{"formula": "Ag2Au3Zn2", "sg": "Immm, No. 71", "xc": "r2SCAN", "reflectance (450 nm) [%]": 61, "reflectance (550 nm) [%]": 66, "reflectance (633 nm) [%]": 76, "reflectance (650 nm) [%]": 76}
{"formula": "Nd3TiSb5", "sg": "P63/mcm", "xc": "r2SCAN+rVV10", "reflectance (450 nm) [%]": 49, "reflectance (550 nm) [%]": 50, "reflectance (633 nm) [%]": 54, "reflectance (650 nm) [%]": 53}
{"formula": "Sc4Rh2InGa", "sg": "R-3m, No. 166", "xc": "r2SCAN", "reflectance (450 nm) [%]": 42, "reflectance (550 nm) [%]": 28, "reflectance (633 nm) [%]": 30, "reflectance (650 nm) [%]": 33}
{"formula": "La3Si3Cl2", "sg": "C2/m", "xc": "r2SCAN+rVV10", "reflectance (450 nm) [%]": 37, "reflectance (550 nm) [%]": 36, "reflectance (633 nm) [%]": 39, "reflectance (650 nm) [%]": 39}
{"formula": "LaIrGa", "sg": "Pnma, No. 62", "xc": "r2SCAN", "reflectance (450 nm) [%]": 49, "reflectance (550 nm) [%]": 54, "reflectance (633 nm) [%]": 51, "reflectance (650 nm) [%]": 51}
{"formula": "Hf2CoIn", "sg": "C2/m", "xc": "r2SCAN", "reflectance (450 nm) [%]": 46, "reflectance (550 nm) [%]": 48, "reflectance (633 nm) [%]": 53, "reflectance (650 nm) [%]": 54}
{"formula": "Mg5Rh4Cu", "sg": "P4/mmm, No. 123", "xc": "r2SCAN", "reflectance (450 nm) [%]": 58, "reflectance (550 nm) [%]": 61, "reflectance (633 nm) [%]": 63, "reflectance (650 nm) [%]": 64}
{"formula": "Nb2Ni3Zn", "sg": "Fmmm, No. 69", "xc": "r2SCAN", "reflectance (450 nm) [%]": 64, "reflectance (550 nm) [%]": 59, "reflectance (633 nm) [%]": 57, "reflectance (650 nm) [%]": 57}
{"formula": "Hf2MoPd", "sg": "P4/mmm, No. 123", "xc": "r2SCAN", "reflectance (450 nm) [%]": 49, "reflectance (550 nm) [%]": 53, "reflectance (633 nm) [%]": 52, "reflectance (650 nm) [%]": 52}
{"formula": "B19 WIr", "xc": "r2SCAN", "reflectance (450 nm) [%]": 54, "reflectance (550 nm) [%]": 51, "reflectance (633 nm) [%]": 47, "reflectance (650 nm) [%]": 47}
{"formula": "Ti3PdC2", "sg": "P63/mmc, No. 194", "xc": "r2SCAN", "reflectance (450 nm) [%]": 43, "reflectance (550 nm) [%]": 51, "reflectance (633 nm) [%]": 54, "reflectance (650 nm) [%]": 53}
{"formula": "VFe6Ge", "sg": "P4/mmm, No. 123", "xc": "r2SCAN", "reflectance (450 nm) [%]": 56, "reflectance (550 nm) [%]": 57, "reflectance (633 nm) [%]": 57, "reflectance (650 nm) [%]": 57}
{"formula": "LaRh2Ga9", "sg": "P6/mmm, No. 191", "xc": "r2SCAN", "reflectance (450 nm) [%]": 65, "reflectance (550 nm) [%]": 64, "reflectance (633 nm) [%]": 65, "reflectance (650 nm) [%]": 65}
{"formula": "quaternary Heusler MnFeCoGe", "xc": "r2SCAN", "reflectance (450 nm) [%]": 48, "reflectance (550 nm) [%]": 54, "reflectance (633 nm) [%]": 51, "reflectance (650 nm) [%]": 49}
{"formula": "Ti2CrSi6", "sg": "C222, No. 21", "xc": "r2SCAN", "reflectance (450 nm) [%]": 48, "reflectance (550 nm) [%]": 49, "reflectance (633 nm) [%]": 50, "reflectance (650 nm) [%]": 49}
{"formula": "W2Mo", "sg": "P-3m1, No. 164", "xc": "r2SCAN", "reflectance (450 nm) [%]": 53, "reflectance (550 nm) [%]": 56, "reflectance (633 nm) [%]": 58, "reflectance (650 nm) [%]": 58}